At the transition-state theory on optB88-vdW//r²SCAN+rVV10 level, the reaction [CH3O]* + Hf(NMe2)4 → NMe2* + [CH3O]Hf(NMe2)3 (Hf(NMe2)4 = tetrakis(dimethylamido)hafnium) at a full inhibitor layer of trimethoxy(propyl)silane (bound by Si(nPr)(OMe)3 → SiC5H13O2* + CH3O*; 1.3 per nm²) on bare C54-phase TiSi2(001) (10 Pa gas pressure, 1.57 nm² cell) (remark: not checked against measurements; a higher saddle may lie on the way; an unconfirmed saddle; the separated products may be too high; the slab has a lower form; with estimated vibrations) shows a log10 of the net rate per site in s⁻¹, ignoring competing reactions (150 °C) of -9.8, a log10 of the net rate per site in s⁻¹, ignoring competing reactions (250 °C) of -9.3 and a log10 of the net rate per site in s⁻¹, ignoring competing reactions (350 °C) of -8.9. According to HSE06 on r²SCAN+rVV10 geometries, the Fe-for-Li substitution at a (11-20)-plane 180° domain wall in the R3c phase of LiNbO3 (Y wall, q = +2, defect at rhombohedral fractional coordinates (0.25, 0.25, 0.25) of the non-polar parent, wall area per defect 82 Å²) (remark: not checked against measurements) has a barrier for the same area of wall without the defect of 0.219 eV. According to harmonic transition-state theory on rev-vdW-DF2, the reaction AlH2(acac)* → AlH(acac)* + H* on Al-terminated RuAl(100) (acac: acetylacetonate) (remark: this method missed its lab check on barriers) has a log10 of the forward rate constant in s⁻¹ (200 °C) of 7.1, a log10 of the forward rate constant in s⁻¹ (300 °C) of 8.2, a log10 of the forward rate constant in s⁻¹ (400 °C) of 9.1, a log10 of the backward rate constant in s⁻¹ (300 °C, per site at unit coverages) of 10.0 and a log10 of the reaction probability per collision from the gas (300 °C) of 0.0. According to r²SCAN ΔSCF on r²SCAN+rVV10 geometries, an I atom (in ITi; bonded to Ti) of reacted TiI4 (split into ITi (on O and Ru) and 3 × I (on Ru)) on Ru(0001) slab with an ordered (2×2) overlayer of O adatoms in threefold hcp positions (¼ monolayer) (areal coverage of 0.99 per square nanometer) (remark: its lab check passed, but had no case like this; other products may be lower) has a core-level I 3d5/2 binding energy (from the Fermi level, calibrated to one measured line) of 619.00 eV.